{"compound": "amorphous In-Ga-Zn oxide (In:Ga:Zn = 1:3:2)", "system": "O atom (bonded to 2 Ga and 1 Zn; 3.08 Å from the defect) at an O vacancy with one H 3.8 Å away (charge -1; as H on metal; the missing O was bonded to 3 Ga; the metals nearest to the vacant site are Ga at 1.4 Å, In at 2.1 Å, Zn at 2.4 Å, Ga at 3.3 Å and Ga at 3.4 Å)", "method": "LAK on r²SCAN geometries", "remark": "such values missed their lab check; a learned potential made the glass; metals trap two of the electrons, and in HSE06 such forms are almost never as stable as charge +1", "oxygen-17 quadrupolar coupling C_Q [MHz]": 5.82}
{"compound": "α-cristobalite SiO₂(101), 4.9 ≡Si–OH per nm²", "system": "one impact of a neutral 50 eV Ar atom, normal incidence, impact parameters 0.60 Å to H (0.1 Å above the surface) and 1.31 Å to O (0.3 Å below), slab at 0 K, depth measured from the topmost host atom, positive inward", "method": "r²SCAN molecular dynamics", "remark": "the total energy wasn't well conserved; one trajectory, not a mean", "potential energy change at 0.8 fs [eV]": -0.02, "potential energy change at 5 fs [eV]": 0.05, "potential energy change at 9.2 fs [eV]": 0.96, "potential energy change at 13.4 fs [eV]": 4.99, "potential energy change at 18.4 fs [eV]": 8.95, "potential energy change at 23.6 fs [eV]": 6.74}
{"compound": "the reaction SiCHCH2* → CH2CH* + Si* on Al/Cu-terminated θ-CuAl2(101)", "method": "harmonic transition-state theory on rev-vdW-DF2", "remark": "this method missed its lab check on barriers", "decadic logarithm of the forward rate coefficient in s⁻¹ at 200 °C": 4.9, "decadic logarithm of the forward rate coefficient in s⁻¹ at 300 °C": 6.3, "decadic logarithm of the forward rate coefficient in s⁻¹ at 400 °C": 7.4, "log10 of the backward rate constant in site⁻¹ s⁻¹ at 300 °C and unit coverages": 4.7}
{"compound": "solid Pd(C11H21N2)2 (C11H21N2 has SMILES CC(=CC(C)=NC(C)C)[N-]C(C)C)", "system": "crystal of discrete molecules packed in P-1, 2 f.u. in the primitive cell", "method": "rev-vdW-DF2", "remark": "this method missed its lab check on differences between like compounds; this functional's sublimation energies depend on the pseudopotentials", "electronic energy change on sublimation (no vibrational terms) [kJ mol⁻¹]": 141.2, "heat of sublimation at 298 K (approximated as static energy − 2RT) [kJ mol⁻¹]": 136.2, "energy cost of breaking up the lattice into free molecules without geometry relaxation [kJ mol⁻¹]": 144.6, "intramolecular energy change on going from the crystal conformation to the relaxed gas-phase conformation [kJ mol⁻¹]": -3.4}
{"compound": "In-Ga-Zn oxide (amorphous, 3:2:1 metal atomic ratio)", "system": "O atom (bonded to 1 In, 1 Ga and 2 Zn at 1.84 to 2.21 Å), sample 3, generated by quenching, no defect introduced", "method": "LAK on r²SCAN geometries", "remark": "such values missed their lab check; a learned potential made the glass", "oxygen-17 quadrupolar coupling C_Q [MHz]": 1.85}
{"compound": "the reaction AlI3* → AlI2* + I* on Al-terminated Al3Ti(110) precovered with 17.1 Al per nm²", "system": "1.4 nm² cell", "method": "r²SCAN+rVV10//rev-vdW-DF2", "remark": "the same calculation in rev-vdW-DF2 missed its lab check on clean surfaces' barriers; the surface itself rearranges; the top lies below the separated reactants or products", "reaction barrier measured from the adsorbed reactant [eV]": -0.06}
{"compound": "Cu(CF3C(O)CC(CF3)O)(vtms) adsorbed on Al/Cu-terminated η2-CuAl(001) (axes b < c < a)", "system": "vtms: vinyltrimethylsilane, SiC5H12", "method": "optB88-vdW//rev-vdW-DF2", "remark": "the same calculation in rev-vdW-DF2 missed its lab check", "formation energy referenced to solid Cu and gaseous CH₄, SiH₄, H₂O, HF and H₂ [eV]": 9.81}
{"compound": "interstitial Ge in a-SiOₓ with stoichiometry parameter x = 1.5", "system": "charge: 0, configurational average over supercells", "method": "r2SCAN", "remark": "the glass is a bond-switching model; an electronic state is unsure", "saddle-point net spin moment for migration [μB]": 0.0, "minimum Ge–neighbour separation at the saddle point of the migration path [Å]": 2.27, "strain energy of the amorphous host at the migration saddle point [eV]": 4.26}